At the r²SCAN level, ordered Mg0.5Zn0.5Hf2In3 (space group C2/m) shows a mean Mg–neighbor distance (12 nearest neighbors) of 3.084 angstrom and a mean Zn–neighbor distance (12 nearest neighbors) of 3.077 angstrom. According to r²SCAN, MgTi5Al2 (space group Cmmm) has a mean Mg–neighbor distance (12 nearest neighbors) of 2.910 angstrom. At the r²SCAN level, MgAgZn4Al6 (space group C2/m) shows a mean Mg–neighbor distance (12 nearest neighbors) of 2.844 angstrom and a mean Ag–neighbor distance (12 nearest neighbors) of 2.848 angstrom.